[PET-MAD-S 1.6 (machine-learned potential)] SrSn4Se5 [Immm, no. 71] (remark: without LO-TO splitting): top optical phonon = 179 cm-1
[r2SCAN] RbScO2 [P63/mmc, no. 194] (remark: without LO-TO splitting): top optical phonon = 600 cm-1
[r2SCAN+D3(BJ)] GaVO4 [I41/a, no. 88] (remark: doubtful: it relaxed to a cell whose proportions differ from the given one's by over 8%; without LO-TO splitting): top optical phonon = 864 cm-1
[PBEsol] RuPt [P4/mmm, no. 123], [100]–[001] shear strain: +1.8% (remark: without LO-TO splitting): top optical phonon = 214 cm-1
[PBEsol] ReNi8 [I4/mmm, no. 139] (remark: without LO-TO splitting): top optical phonon = 301 cm-1
[PET-MAD-S 1.6 (machine-learned potential)] Mo5Al [Cmmm, no. 65] (remark: without LO-TO splitting): top optical phonon = 351 cm-1
[HSE06] Ca5Te3SSe [Cm, no. 8], with the lattice vectors of Sr5Te3SSe (remark: without LO-TO splitting): top optical phonon = 204 cm-1
[rev-vdW-DF2] Li4CuNI2 [Immm, no. 71] (remark: without LO-TO splitting): top optical phonon = 625 cm-1
[PBEsol] Sc3Te2Se [P-3m1, no. 164] (remark: without LO-TO splitting): top optical phonon = 248 cm-1
[r2SCAN+D3(BJ)] Cs2PdF6 [P-3m1, no. 164], pressurized to 5 GPa (remark: without LO-TO splitting): top optical phonon = 600 cm-1
[PBEsol] HfIr2Ga [I4/mmm, no. 139], -2.4% biaxial strain parallel to (001) (remark: without LO-TO splitting): top optical phonon = 213 cm-1
[PET-OMat-S (machine-learned potential)] ScCu2GaO4 [P-3m1] (remark: without LO-TO splitting): top optical phonon = 718 cm-1
[EAM (force field)] TaMo5 [P2/m, no. 10], +1% strain applied along the [100] axis (remark: without LO-TO splitting): top optical phonon = 274 cm-1
[CHGNet 0.3.0 (machine-learned potential)] VGaO3 [R-3, no. 148], with the lattice vectors of VAlO3 (remark: without LO-TO splitting): top optical phonon = 667 cm-1
[r2SCAN] Sn7Si [R3m, no. 160], +1.5% biaxial strain parallel to (11-20) (remark: without LO-TO splitting): top optical phonon = 315 cm-1
[r2SCAN] V2Au [C2/m, no. 12], -1.6% strain applied along the [001] axis (remark: without LO-TO splitting): top optical phonon = 308 cm-1